First-principles data

tetragonal lanthanum antimonide (La2Sb) (space group I4/mmm), under biaxial strain of +1.6% in the (001) plane, other dimensions fixed by GGA-PBEsol → DOS within ~0.2 eV of EF 1.369 states/eV per atom, E_strained − E_unstrained 5.840 meV atom⁻¹, mean in-plane normal stress in the tension-positive convention 1.881 GPa
orthorhombic ordered CuIn0.5Al0.5O2 (space group Imm2) by r²SCAN (remark: doubtful: it includes the strain energy of another functional's geometry) → formation energy from the elements -1.77 eV per atom
tetragonal ordered Sr0.5Ca0.5HfO3 (space group P4/mmm) by LDA+U (remark: doubtful) → reciprocal of the direction-averaged inverse hole effective mass 1.242 mₑ
cobalt(II) fluoride (CoF2), 2D form by GGA-PBEsol → maximum spin magnetic moment on a single atom 2.614 μ_B
orthorhombic Cd3PAs (space group Pmm2) by GGA-PBEsol → density 6.089 g/cm³, mean NN distance 2.676 Å, unit-cell parameter a 4.319 Å, unit-cell edge length b 4.410 Å, length of lattice vector c 6.345 Å, ⟨dNN⟩ (As site, 6-fold coordination) 2.736 Å
NiCuAl2 (space group P4/mmm) by PBE+D2 (remark: doubtful: it includes the strain energy of another functional's geometry) → formation energy from the elements -0.44 eV per atom
tetragonal ordered PbSe0.2Te0.8 (space group I4/mmm) by GGA-PBEsol → volume per atom 32.5 Å3/atom
trigonal PtSiCSn (space group P3m1), same cell size and shape as GeSiCSn by rev-vdW-DF2 → mean NN distance 2.209 Å, average distance from the Pt site to its first coordination shell 2.591 Å
NaMgSb (space group P4/nmm) by PET-OMat-S (machine-learned potential) → bulk modulus B 27 GPa
orthorhombic scandium gallium nitride (Sc2GaN3) (space group Immm), uniaxially strained by +3.6% along [100], zero transverse strain by GGA-PBEsol (remark: without LO-TO splitting) → highest phonon wavenumber at q = 0 (without LO–TO splitting) 556 cm⁻¹
PbHfO3 (space group Amm2) by SevenNet-0 (machine-learned potential) → formation energy from the elements -2.61 eV per atom
cubic ordered Mg0.5Zn0.5Al2O4 (space group F-43m) by rigid-ion Morse (force field) → bulk modulus B 219 GPa